Simulation summary

RbKAgAs (space group P21/m) | r²SCAN | volume: 31 Å3/atom
orthorhombic CSi7 (space group Amm2, no. 38) | PET-OMAD-S (machine-learned potential) | incompressibility: 100 GPa
Li3RhO4 (space group Cmmm) | r²SCAN (remark: not the ground state) | crystallographic density Dx: 4.444 g/cm3 | average nearest-neighbour interatomic distance: 1.967 Å | unit-cell edge length a: 5.878 Å | length of lattice vector b: 7.975 Å | c lattice constant: 2.993 Å | ⟨d⟩ from the Rh site to its 6 NNs: 1.971 Å
hexagonal Ga3CuSr2 (space group P-6m2, no. 187) | HSE06 (remark: doubtful: it includes the strain energy of another functional's geometry) | formation enthalpy: -0.4 eV/atom
rhombohedral CaSr7P4 (space group R3m, no. 160) | HISS (remark: doubtful: it includes the strain energy of another functional's geometry) | ΔH_mix relative to Sr2P (R-3m) and Ca2P (R-3m): 1.225 meV per atom
monoclinic CrAs2 (space group C2/m, no. 12), +3% uniaxial strain parallel to [001] | PBEsol | volume: 15 Å3/atom
Sn2Se5 (space group C2/m) | PBEsol (remark: doubtful) | hole effective mass (harmonic mean over directions): 0.198 m_0
rhombohedral Sc2PO (space group R-3m, no. 166) | MACE-MPA-0 (machine-learned potential) | C44: 73.21 GPa | Poisson's ratio (Voigt–Reuss–Hill average): 0.303 | speed of sound (longitudinal, polycrystalline): 6.479 km/s | transverse sound velocity vt of the polycrystalline aggregate: 3.443 km/s | Debye temperature (elastic): 466.1 K
rhombohedral WMo2B6 (space group R-3m, no. 166) | r²SCAN (remark: doubtful: the cell and its end members may not have kept one structure) | ΔH_mix relative to MoB2 (P6/mmm) and WB2 (P6/mmm): -17.80 meV per atom
orthorhombic Cu2PtNiSr4P4 (space group Imm2, no. 44), (001) plane strained biaxially by -2% | r²SCAN | N(E) within ~0.4 eV of EF: 0.318 states/eV per atom | strain energy: 8.186 meV per atom | mean biaxial stress (tension positive): -3.234 GPa
WTi2Pt (space group P4/mmm) | PBEsol | incompressibility: 217 GPa
hexagonal Ag5Sr (space group P6/mmm, no. 191), biaxially strained by +3% in the (11-20) plane, cell otherwise fixed | PBEsol | lowest q = 0 optical phonon frequency ν_opt (minus sign if imaginary): 42.65 1/cm